DFT results

NbV2S5Se [P3m1, #156]
functional: rev-vdW-DF2
density of electronic states g(E) within roughly 0.2 eV on either side of the Fermi level: 0.607 states/eV per atom
spin polarization P close to the Fermi level: -1.74 %
highest spin moment of any atom: 0.609 Bohr magnetons

Hg2Sn2STe3 [Pmmm, #47]
functional: r²SCAN
density of electronic states g(E) within roughly 0.2 eV on either side of the Fermi level: 0.348 states/eV per atom

Pt2Pd3Cu intermetallic [P4/mmm, #123], +1.6% [100] uniaxial strain
functional: BEEF-vdW
density of electronic states g(E) within roughly 0.2 eV on either side of the Fermi level: 1.522 states/eV per atom

MnCo7 [I4/mmm]
functional: GGA-PBEsol
density of electronic states g(E) within roughly 0.2 eV on either side of the Fermi level: 1.363 states/eV per atom
spin polarization P close to the Fermi level: -72.91 %
highest spin moment of any atom: 2.833 Bohr magnetons

Zr3Ga3Al2 [Pmmm], +1.5% biaxial strain in the (100) plane
functional: r²SCAN
density of electronic states g(E) within roughly 0.2 eV on either side of the Fermi level: 0.459 states/eV per atom
ΔE vs. the undeformed cell: 4.532 meV per atom
mean in-plane stress (negative in compression): 2.458 GPa

Ta [Fm-3m]
functional: DFT-LDA
density of electronic states g(E) within roughly 0.2 eV on either side of the Fermi level: 1.255 states/eV per atom
mean Fermi velocity ⟨vF⟩: 5.579 10⁵ m/s

ZrPb intermetallic [I4_1/amd, #141]
functional: rMS-RPBEl
density of electronic states g(E) within roughly 0.2 eV on either side of the Fermi level: 0.675 states/eV per atom
mean Fermi velocity ⟨vF⟩: 3.896 10⁵ m/s

MoMn3Se4 [P-43m]
functional: r²SCAN
remark: doubtful
density of electronic states g(E) within roughly 0.2 eV on either side of the Fermi level: 0.611 states/eV per atom
spin polarization P close to the Fermi level: -100 %
highest spin moment of any atom: 4.074 Bohr magnetons

Pd5Ag2As (palladium silver arsenide) [I4/mmm, #139]
functional: r²SCAN
density of electronic states g(E) within roughly 0.2 eV on either side of the Fermi level: 0.480 states/eV per atom

Y3Pt2Ag3 [P-62m]
functional: HSE
density of electronic states g(E) within roughly 0.2 eV on either side of the Fermi level: 0.543 states/eV per atom

Au3Cu [Pm-3m]
functional: r2SCAN+D3(BJ)
remark: doubtful
density of electronic states g(E) within roughly 0.2 eV on either side of the Fermi level: 0.319 states/eV per atom

In4SbSe3 [I4/mmm, #139], under biaxial strain of +1% in the (001) plane, other dimensions fixed
functional: GGA-PBEsol
density of electronic states g(E) within roughly 0.2 eV on either side of the Fermi level: 0.366 states/eV per atom
ΔE vs. the undeformed cell: 2.038 meV per atom
mean in-plane stress (negative in compression): 1.325 GPa

epsilon-Cu3Sn [Pmmn, #59]
functional: DFT-LDA
density of electronic states g(E) within roughly 0.2 eV on either side of the Fermi level: 0.264 states/eV per atom

HfFeAl5 intermetallic [P4/mmm, #123], P = 5 GPa
functional: r²SCAN
density of electronic states g(E) within roughly 0.2 eV on either side of the Fermi level: 0.354 states/eV per atom

SnCu2SbBi2 [Cm, #8]
functional: BEEF-vdW
density of electronic states g(E) within roughly 0.2 eV on either side of the Fermi level: 0.347 states/eV per atom

SrMgAg2In2 intermetallic [P-3m1, #164], +0.5% (0001) biaxial strain
functional: TM
density of electronic states g(E) within roughly 0.2 eV on either side of the Fermi level: 0.433 states/eV per atom
ΔE vs. the undeformed cell: 0.381 meV per atom
mean in-plane stress (negative in compression): 0.641 GPa

dimolybdenum phosphide [I4/mcm, #140], keeping the Mo2B lattice
functional: GGA-PBEsol
density of electronic states g(E) within roughly 0.2 eV on either side of the Fermi level: 0.588 states/eV per atom

Sr2CuPd3P4 (strontium copper palladium phosphide) [P-4m2, #115], -3% (001) biaxial strain
functional: MS1
remark: doubtful
density of electronic states g(E) within roughly 0.2 eV on either side of the Fermi level: 0.307 states/eV per atom

RhPtCuAl3 intermetallic [Pmm2, #25]
functional: GGA-PBEsol
density of electronic states g(E) within roughly 0.2 eV on either side of the Fermi level: 0.524 states/eV per atom

HfMn2As2 (hafnium manganese arsenide) [I4/mmm, #139], -0.5% (110) biaxial strain
functional: GGA-PBEsol
density of electronic states g(E) within roughly 0.2 eV on either side of the Fermi level: 0.790 states/eV per atom
ΔE vs. the undeformed cell: 0.535 meV per atom
mean in-plane stress (negative in compression): -1.243 GPa

SrZn2Sn2 intermetallic [P2_1/m, #11]
functional: GGA-PBEsol
density of electronic states g(E) within roughly 0.2 eV on either side of the Fermi level: 0.196 states/eV per atom

CsCl-type RuGa, +0.75% (001) biaxial strain
functional: GW (G₀W₀@PBEsol)
density of electronic states g(E) within roughly 0.2 eV on either side of the Fermi level: 0.864 states/eV per atom
mean Fermi velocity ⟨vF⟩: 5.163 10⁵ m/s

MoReSe2Te2 [P-6m2, #187]
functional: r²SCAN
density of electronic states g(E) within roughly 0.2 eV on either side of the Fermi level: 0.431 states/eV per atom

MnNiSn4 intermetallic [P4/mmm, #123]
functional: DFT-LDA
remark: not the ground state
density of electronic states g(E) within roughly 0.2 eV on either side of the Fermi level: 0.535 states/eV per atom
spin polarization P close to the Fermi level: -2.92 %
highest spin moment of any atom: 3.103 Bohr magnetons